Task: estimate the hybrid DFT (HSE06) result for a Ti-for-Cr substitution in PdCr₂Te₄ (I4₁/amd) (1/8 substitution).
Answer: D(E) averaged from about 0.4 eV below to about 0.4 eV above E_F 0.369 states/eV per atom, spin polarization around the Fermi energy -11.45 %, total spin moment m_s of the cell 19.92 μ_B and largest local magnetic moment (spin contribution) 3.327 μ_B

Task: estimate the DFT (r2SCAN) result for a neutral Bi-site vacancy (site 1 of 2) in Pd₃Bi (Pmma) (32-atom host supercell).
Answer: D(E) averaged from about 0.4 eV below to about 0.4 eV above E_F 0.551 states/eV per atom

Task: estimate the DFT-PBEsol result for Mn₃Pd₁₂Sb (P4/mmm).
Answer: D(E) averaged from about 0.4 eV below to about 0.4 eV above E_F 0.826 states/eV per atom, spin polarization around the Fermi energy 14.81 % and largest local magnetic moment (spin contribution) 3.937 μ_B

Task: estimate the DFT (r2SCAN) result for a Ru-for-Rh substitution in RhIn₂ (P4/mmm) (1/8 substitution).
Answer: D(E) averaged from about 0.4 eV below to about 0.4 eV above E_F 0.455 states/eV per atom

Task: estimate the optB88-vdW result for CaRh₆Ge₃Sb (P6̄m2).
Answer: D(E) averaged from about 0.4 eV below to about 0.4 eV above E_F 0.410 states/eV per atom

Q: What does optB88-vdW give for Mg6ZnAl (P3m1)?
A: The D(E) averaged from about 0.4 eV below to about 0.4 eV above E_F is 0.398 states/eV per atom.

Task: estimate the DFT (r2SCAN) result for YMnAlS4 (Imma) (remark: not the ground state).
Answer: D(E) averaged from about 0.4 eV below to about 0.4 eV above E_F 0.075 states/eV per atom, spin polarization around the Fermi energy 85.58 % and largest local magnetic moment (spin contribution) 4.383 μ_B

Task: estimate the optB88-vdW result for neutral antisite Sn on the Ti sublattice (site 2 of 2) in Ti₂NbSn (Ama2) (32-atom host supercell).
Answer: D(E) averaged from about 0.4 eV below to about 0.4 eV above E_F 1.204 states/eV per atom

Task: estimate the hybrid DFT (HSE06) result for an In-for-Sn substitution (next to 2 Ge, 1 Si and 1 Sn) in Sn₃Ge₄Si₅ (Cm) (1/6 substitution).
Answer: D(E) averaged from about 0.4 eV below to about 0.4 eV above E_F 0.087 states/eV per atom

Task: estimate the DFT-PBEsol result for a N-for-O substitution (site 1 of 4) in Ba₂SrCr₂O₈ (R3m) (1/16 substitution).
Answer: D(E) averaged from about 0.4 eV below to about 0.4 eV above E_F 0.355 states/eV per atom, spin polarization around the Fermi energy 82.33 %, total spin moment m_s of the cell 3 μ_B and largest local magnetic moment (spin contribution) 0.801 μ_B

Task: estimate the DFT (LDA) result for the neutral Te self-interstitial in manganese ditelluride (Cmcm) (24-atom host supercell).
Answer: D(E) averaged from about 0.4 eV below to about 0.4 eV above E_F 0.512 states/eV per atom, spin polarization around the Fermi energy 2.93 %, total spin moment m_s of the cell 2.095 μ_B and largest local magnetic moment (spin contribution) 3.215 μ_B

Task: estimate the DFT-PBEsol result for a neutral Sb-on-Zr antisite in HfZrSbAs (P-6m2) (32-atom cell).
Answer: D(E) averaged from about 0.4 eV below to about 0.4 eV above E_F 0.334 states/eV per atom

Task: estimate the DFT (r2SCAN) result for a Mg-for-Pd substitution (next to 7 Pd and 5 Ti) in Ti₂Pd₃ (C2/m) (1/18 substitution).
Answer: D(E) averaged from about 0.4 eV below to about 0.4 eV above E_F 0.832 states/eV per atom

Q: What does HSEsol give for As substituting for P (3-fold site) in Ba3Cu4P4 (P-3m1) (1 in 12)?
A: The D(E) averaged from about 0.4 eV below to about 0.4 eV above E_F is 0.320 states/eV per atom.

Task: estimate the mBEEF result for RhPt₄Pd₇ (P3̄m1).
Answer: D(E) averaged from about 0.4 eV below to about 0.4 eV above E_F 1.572 states/eV per atom

Q: What does OFR2 give for ScTe₃ (P2₁/m) (remark: doubtful)?
A: The D(E) averaged from about 0.4 eV below to about 0.4 eV above E_F is 0.265 states/eV per atom.